Within LC-ωPBE-D3(BJ)/SMD//B3LYP-D4, Si–N bond scission in Si(NH2)3-N(CH3)2, a molecular model of SiCN, via acidic hydrolysis with H3O⁺ in water (microsolvated by 3 extra waters, 1 mol/L etchant, associative route) (remark: this method missed its lab check) is found to have a Gibbs energy of the reactant complex relative to the separated reactants (25 °C) of -44.3 kJ/mol, a Gibbs energy of the first transition state relative to the separated reactants (Si-O forms, 25 °C) of -15.9 kJ/mol, a Gibbs energy of the first intermediate relative to the separated reactants (adduct, 25 °C) of -26.1 kJ/mol, a Gibbs energy of the second transition state relative to the separated reactants (3 H transfers, 25 °C) of -14.5 kJ/mol, a Gibbs energy of the second intermediate relative to the separated reactants (adduct, 25 °C) of -97.6 kJ/mol and a Gibbs energy of the third transition state relative to the separated reactants (Si-N breaks and H transfer, 25 °C) of -58.3 kJ/mol. the aqueous cleavage of the Ge-Si bond of Ge(OSiH3)(SiH3)2-SiH3 (a cluster model of SiGe under its native oxide) by HF2⁻ (3 further explicit waters, etchant at 1 mol/L, associative path) was studied in PBE0-D3(BJ)/SMD//B3LYP-D4 (remark: this method missed its lab check), where its Gibbs energy of the reactant complex relative to the separated reactants (25 °C) equals 31.6 kJ/mol, its Gibbs energy of the first transition state relative to the separated reactants (Ge-F forms and 2 H transfers, 25 °C) equals 44.1 kJ/mol, its Gibbs energy of the intermediate relative to the separated reactants (adduct, 25 °C) equals 44.2 kJ/mol, its Gibbs energy of the second transition state relative to the separated reactants (Ge-F forms, Ge-Si breaks and 2 H transfers, 25 °C) equals 154.8 kJ/mol and its Gibbs energy of the product complex relative to the separated reactants (25 °C) equals 19.6 kJ/mol. the aqueous oxidation of the Si-H bond of Si(SiH3)3-H (a cluster model of silicon) by H2O2 with HCl (3 additional explicit water molecules, 1 M preassociated etchant, single-step oxidation) was studied in LC-ωPBE-D3(BJ)/SMD//B3LYP-D4 (remark: this method missed its lab check), where its Gibbs energy of the reactant complex relative to the separated reactants (25 °C) equals 28.4 kJ/mol, its Gibbs energy of the transition state relative to the separated reactants (Si-O forms, H-O forms, Si-H breaks, O-O breaks and H transfer, 25 °C) equals 159.7 kJ/mol and its Gibbs energy of the product complex relative to the separated reactants (25 °C) equals -393.7 kJ/mol. Within r2SCAN-D4/SMD//B3LYP-D4, Si-Ge bond oxidation by H2O2 + HCl in water (SiGe, cluster model SiH2(GeH3)-GeH3) (3 additional explicit water molecules, 1 M preassociated etchant, single-step oxidation) (remark: this method missed its lab check) is found to have a Gibbs energy of the reactant complex relative to the separated reactants (25 °C) of 33.6 kJ/mol, a Gibbs energy of the transition state relative to the separated reactants (Si-O forms, Ge-O forms, Si-Ge breaks, O-O breaks and H transfer, 25 °C) of 86.1 kJ/mol and a Gibbs energy of the product complex relative to the separated reactants (25 °C) of -389.1 kJ/mol. H3O⁺-assisted cleavage of the Si–O bond by HF in water for the Si(OH)2F-OSi(OH)3 cluster model of SiO2 (3 additional explicit water molecules, 1 M preassociated etchant, associative pathway) was studied in r2SCAN-D4/SMD//B3LYP-D4 (remark: this method missed its lab check), where its Gibbs energy of the reactant complex relative to the separated reactants (25 °C) equals 16.3 kJ/mol, its Gibbs energy of the first transition state relative to the separated reactants (Si-F forms and H transfer, 25 °C) equals 34.0 kJ/mol, its Gibbs energy of the first intermediate relative to the separated reactants (adduct, 25 °C) equals 26.8 kJ/mol, its Gibbs energy of the second transition state relative to the separated reactants (H transfer, 25 °C) equals 25.8 kJ/mol, its Gibbs energy of the second intermediate relative to the separated reactants (adduct, 25 °C) equals 26.3 kJ/mol and its Gibbs energy of the third transition state relative to the separated reactants (Si-O breaks, 25 °C) equals 35.7 kJ/mol. Within r2SCAN-D4/SMD//B3LYP-D4, the splitting of the Ge–Ge bond of the SiGe model cluster Ge(SiH3)2(OH)-GeH3 on reaction with the F⁻ anion under aqueous conditions (3 additional explicit water molecules, 1 M etchant, direct pathway without adduct formation) (remark: this method missed its lab check) is found to have a Gibbs energy of the reactant complex relative to the separated reactants (25 °C) of 21.0 kJ/mol, a Gibbs energy of the intermediate relative to the separated reactants (with the bond broken and a new group on the center, 25 °C) of 108.0 kJ/mol, a Gibbs energy of the second transition state relative to the separated reactants (H transfer, 25 °C) of 113.4 kJ/mol and a Gibbs energy of the product complex relative to the separated reactants (25 °C) of 42.7 kJ/mol. Within ωB97M-V/C-PCM//B3LYP-D4, the aqueous cleavage of the Si-Ge bond of Si(GeH3)(OH)2-GeH3 (a cluster model of SiGe) by water (3 further explicit waters, in pure water, associative path) (remark: this method missed its lab check) is found to have a Gibbs energy of the reactant complex relative to the separated reactants (25 °C) of 9.4 kJ/mol, a Gibbs energy of the first intermediate relative to the separated reactants (adduct, 25 °C) of 77.0 kJ/mol, a Gibbs energy of the second transition state relative to the separated reactants (Si-Ge breaks, 25 °C) of 81.4 kJ/mol, a Gibbs energy of the second intermediate relative to the separated reactants (with the bond broken and a new group on the center, 25 °C) of 60.1 kJ/mol and a Gibbs energy of the product complex relative to the separated reactants (25 °C) of -75.2 kJ/mol. Within ωB97M-V/C-PCM//B3LYP-D4, the breaking of a residual Si–Cl bond in SiO2 (modeled as a Si(OSiH3)(OH)2-Cl cluster) by HF2⁻ in water (microsolvated by 3 extra waters, 1 mol/L etchant, associative route) (remark: this method missed its lab check) is found to have a Gibbs energy of the reactant complex relative to the separated reactants (25 °C) of 0.8 kJ/mol, a Gibbs energy of the first transition state relative to the separated reactants (Si-F forms, 25 °C) of 25.1 kJ/mol, a Gibbs energy of the intermediate relative to the separated reactants (adduct, 25 °C) of -6.4 kJ/mol, a Gibbs energy of the second transition state relative to the separated reactants (Si-Cl breaks, 25 °C) of -7.4 kJ/mol and a Gibbs energy of the product complex relative to the separated reactants (25 °C) of -57.3 kJ/mol. the aqueous cleavage of the Si-O bond of Si(OH)2-O in the ring Si(OH)2O(SiH2O)3 (a cluster model of SiO2) by OH⁻ (microsolvated by 3 extra waters, 1 mol/L etchant, associative route) was studied in ωB97M-V/C-PCM//B3LYP-D4 (remark: this method missed its lab check), where its Gibbs energy of the reactant complex relative to the separated reactants (25 °C) equals -23.7 kJ/mol, its Gibbs energy of the first transition state relative to the separated reactants (Si-O forms and H transfer, 25 °C) equals 35.4 kJ/mol, its Gibbs energy of the intermediate relative to the separated reactants (adduct, 25 °C) equals 3.2 kJ/mol, its Gibbs energy of the second transition state relative to the separated reactants (Si-O breaks, 25 °C) equals 21.6 kJ/mol and its Gibbs energy of the product complex relative to the separated reactants (25 °C) equals -18.1 kJ/mol. Within PBE0-D3(BJ)/SMD//B3LYP-D4, the aqueous cleavage of the Si-O bond of Si(CH3)3-OSi(OH)3 (a cluster model of a silylated oxide or low-k film) by HF with H3PO4 (adduct-free direct pathway, 1 M etchant as a preformed complex, 3 added explicit waters) (remark: this method missed its lab check) is found to have a Gibbs energy of the reactant complex relative to the separated reactants (25 °C) of 9.6 kJ/mol, a Gibbs energy of the transition state relative to the separated reactants (Si-F forms, Si-O breaks and 2 H transfers, 25 °C) of 94.7 kJ/mol and a Gibbs energy of the product complex relative to the separated reactants (25 °C) of 9.4 kJ/mol. Within PBE0-D3(BJ)/SMD//B3LYP-D4, the oxidation of the Ge–S bond in the GeS2 cluster model GeH2(OH)-SGeH3 by H2O2 in aqueous solution (explicit solvation by 3 extra waters, 1 molar etchant, oxidation in more than one elementary step) (remark: this method missed its lab check) is found to have a Gibbs energy of the reactant complex relative to the separated reactants (25 °C) of 19.8 kJ/mol, a Gibbs energy of the first transition state relative to the separated reactants (S-O forms, O-O breaks and 2 H transfers, 25 °C) of 135.2 kJ/mol, a Gibbs energy of the first intermediate relative to the separated reactants (with the bond whole after the oxidant has split, 25 °C) of -77.9 kJ/mol, a Gibbs energy of the second transition state relative to the separated reactants (2 H transfers, 25 °C) of -83.0 kJ/mol, a Gibbs energy of the second intermediate relative to the separated reactants (with the bond whole after the oxidant has split, 25 °C) of -117.1 kJ/mol and a Gibbs energy of the third intermediate relative to the separated reactants (adduct after the oxidant has split, 25 °C) of -104.9 kJ/mol. the aqueous cleavage of the Si-Si bond of Si(SiH3)(CH3)(OH)-SiH3 (a cluster model of silicon with carbon) by OH⁻ (microsolvated by 3 extra waters, 1 mol/L etchant, associative route) was studied in DLPNO-CCSD(T)/CBS//B3LYP-D4 plus ωB97M-V/SMD solvation (remark: this method missed its lab check), where its Gibbs energy of the reactant complex relative to the separated reactants (25 °C) equals -11.1 kJ/mol, its Gibbs energy of the first transition state relative to the separated reactants (Si-O forms and H transfer, 25 °C) equals 50.0 kJ/mol, its Gibbs energy of the first intermediate relative to the separated reactants (adduct, 25 °C) equals 36.8 kJ/mol, its Gibbs energy of the second transition state relative to the separated reactants (Si-Si breaks, 25 °C) equals 48.3 kJ/mol, its Gibbs energy of the second intermediate relative to the separated reactants (with the bond broken and a new group on the center, 25 °C) equals -3.0 kJ/mol and its Gibbs energy of the third transition state relative to the separated reactants (H transfer, 25 °C) equals 4.5 kJ/mol.